First-principles data

ordered MoSe<sub>1.5</sub>Te<sub>0.5</sub> (P3m1, No. 156), neutral vacancy on the Se sublattice (site 3 of 3), pure-element reservoirs, 24-atom supercell by DFT (LDA) (remark: doubtful: it includes the strain energy of another functional's geometry) => ΔE<sub>f</sub> 3.3 eV
hcp Al (P63/mmc), (10-10) surface, 9.8 Å film by PW91 (remark: doubtful: it includes the strain energy of another functional's geometry) => surface energy γ 0.8 J/m2 [expt.: Al (Fm-3m): mean surface energy 0.98 J/m²]
W<sub>2</sub>MoC<sub>3</sub> (P-6m2, No. 187), P substituting for C (next to 3 Mo and 3 W), 16.7% P doping by DFT-PBEsol => DOS within ~0.4 eV of E<sub>F</sub> 0.225 states/eV per atom
Bi<sub>5</sub>SbTe<sub>9</sub> (Cm, No. 8), 2D form, 2-layer stack by SevenNet-l3i5+D3(BJ) (machine-learned potential) => cleavage energy 0.5 J/m2
RuNi (C2/m, No. 12), (100)-oriented surface, slab thickness = 4.2 Å by DFT-PBE => work function Φ 4.8 eV
half-Heusler LiAlGe by r²SCAN+rVV10 => DOS within ~0.4 eV of E<sub>F</sub> 0.023 states/eV per atom
ordered Si<sub>0.5</sub>Ge<sub>0.5</sub> (P3m1, No. 156) by DFT-PBE => calculated largest energy gap near the Fermi level 0.487 eV, calculated highest occupied to lowest unoccupied eigenvalue gap 0.487 eV [expt.: Si0.5Ge0.5 (alloy, amorphous): optical gap 1.45 eV (film, hydrogenated a-Si,Ge:H, about 50 at.% Ge, glow discharge, Tauc plot)]
rutile MoO2 (P42/mnm), (001) surface, 4.0 Å film by DFT-PBEsol => work function Φ 3.3 eV [expt.: MoO2 (P21/c): work function 5.9 eV (photoemission spectroscopy)]
PdPtF<sub>6</sub> (R-3, No. 148) by DFT-r2SCAN => DOS within ~0.2 eV of E<sub>F</sub> 1.060 states/eV per atom
orthorhombic InS (Pnnm), (001) surface, 5.9 Å film by DFT-PBEsol => EA 4.8 eV
ZrSnS<sub>2</sub>Se<sub>2</sub> (Pm, No. 6), 2D form, 1 monolayer by DFT-HSE06 (remark: doubtful) => VBM depth below vacuum 6.5 eV
BaSeS (Cc) by DFT-PBE (remark: doubtful) => m<sub>h</sub>* (harmonic average over directions) 1.450 m₀